Computed values

Within r2SCAN, WC (space group P-6m2) (WC-type structure, under a constant hydrostatic tension of 2 GPa, in tension along [2-1-10], other stresses relaxed, stress and strain counted from the hydrostatic state) is found to have a bond distance r_W–C (bond with the largest elongation, ε_tensile = 27.5%) of 2.412 Å and a bond distance r_W–C (bond with the largest elongation, ε_tensile = 30%) of 2.427 Å.